Calculated properties

Compound	Symmetry	Case	Method	Result
MnRh3Ga2 (11-20) surface	P-3m1	4.2 Å film	PBEsol+DMFT	calculated band-gap energy 0.00 eV
HfZr2Rh2NiAl3 (010) surface	Amm2	12.1 Å film	DFT (PBEsol)	surface energy γ 2.24 J/m2